When a (111) slab of Au3Zn (Pm-3m, #221) is calculated with RPBE, the E_ads(H) from RPBE is 0.27 eV, the E_ads of OH (RPBE) is 0.65 eV and the ΔE(*H) − ΔE(*OH) (GGA-RPBE) is -0.38 eV.
We ran RPBE on a (010) slab of Sr2Ga3 (Cmcm, #63) and found that its E_ads(H) from RPBE is -0.19 eV.
When a (001) slab of Mn3Co3Ga2 (Pmmm, #47) is calculated with RPBE, the E_ads(H) from RPBE is -0.44 eV, the E_ads(Cl) from RPBE is -1.55 eV and the DFT-RPBE ΔΔE_ads(H − Cl) is 1.11 eV.
When a (10-110) slab of Dy5Se4 (R-3m, #166) is calculated with RPBE, the E_ads(H) from RPBE is -0.66 eV.
We ran RPBE on the (0001) surface of Y5Ge3 (P63/mcm) and found that its E_ads(H) from RPBE is -1.16 eV.
We ran RPBE on the (10-14) surface of Sc2SiS (R-3m) and found that its E_ads(H) from RPBE is -0.12 eV, its E_ads(O) from RPBE is -1.24 eV and its DFT-RPBE ΔΔE_ads(H − O) is 1.12 eV.
When a (100) slab of PdGa (P2_13, #198) is calculated with RPBE, the E_ads(H) from RPBE is 0.32 eV.
When the (0001) surface of LaNi2Si (R-3m) is calculated with RPBE, the E_ads(H) from RPBE is -0.79 eV, the E_ads of OH (RPBE) is -2.17 eV and the ΔE(*H) − ΔE(*OH) (GGA-RPBE) is 1.38 eV.
When a (115) slab of Ni15Cu4Ga (P4/mmm, #123) is calculated with RPBE, the E_ads(H) from RPBE is -0.57 eV, the E_ads of CH3 (RPBE) is 0.75 eV and the ΔE(*H) − ΔE(*CH3) (GGA-RPBE) is -1.32 eV.
We ran RPBE on the (111) surface of L12 CrPt3 (Pm-3m) and found that its E_ads(H) from RPBE is -0.41 eV, its E_ads(S) from RPBE is -1.495 eV and its DFT-RPBE ΔΔE_ads(H − S) is 1.09 eV.
We ran RPBE on a (001) slab of Pd5SnSi (P4/mmm, #123) and found that its E_ads(H) from RPBE is -0.26 eV.
When the (10-10) surface of BaAg5 (P6/mmm) is calculated with RPBE (remark: relaxed again to a volume 9% larger than its try's), the E_ads(H) from RPBE is -0.229 eV, the E_ads of CO (RPBE) is -0.34 eV and the ΔE(*H) − ΔE(*CO) (GGA-RPBE) is 0.11 eV.
When a (0001) slab of CaHf3N4 (P6_3/mmc, #194) is calculated with RPBE, the E_ads(H) from RPBE is -0.87 eV.
We ran RPBE on B2 LiMg and found that its E_ads(H) from RPBE is -0.28 eV.
When a (100) slab of Pd5S8 (F-43m, #216) is calculated with RPBE, the E_ads(H) from RPBE is -0.146 eV, the E_ads of CO (RPBE) is -0.30 eV and the ΔE(*H) − ΔE(*CO) (GGA-RPBE) is 0.16 eV.
We ran RPBE on wurtzite MgTe (P63mc) and found that its E_ads(H) from RPBE is 1.70 eV.
When a (100) slab of A15 Mo3Ge is calculated with RPBE, the E_ads(H) from RPBE is -0.72 eV, the E_ads of OH (RPBE) is -0.994 eV and the ΔE(*H) − ΔE(*OH) (GGA-RPBE) is 0.28 eV.
When a (10-10) slab of Hf2ZnAl3 (P6_3/mmc, #194) (slab: large) is calculated with RPBE, the E_ads(H) from RPBE is -0.778 eV.
We ran RPBE on a (112) slab of Cu4MnTe4 (I-42m, #121) and found that its E_ads(H) from RPBE is 0.21 eV.
When a (111) slab of L12 MnZn3 (Pm-3m, #221) is calculated with RPBE, the E_ads(H) from RPBE is 0.00 eV, the E_ads of OH (RPBE) is -0.08 eV and the ΔE(*H) − ΔE(*OH) (GGA-RPBE) is 0.08 eV.
We ran RPBE on YMgPd (P-62m) and found that its E_ads(H) from RPBE is -0.798 eV.
We ran RPBE on a (-112) slab of Pt13B2 (P-1, #2) and found that its E_ads(H) from RPBE is -0.85 eV.
We ran RPBE on a (110) slab of body-centered cubic elemental barium and found that its E_ads(H) from RPBE is -0.495 eV.
We ran RPBE on a (01-18) slab of MnNi4Zn3 (R-3m, #166) and found that its E_ads(H) from RPBE is -0.558 eV, its E_ads of CO (RPBE) is -1.49 eV and its ΔE(*H) − ΔE(*CO) (GGA-RPBE) is 0.93 eV.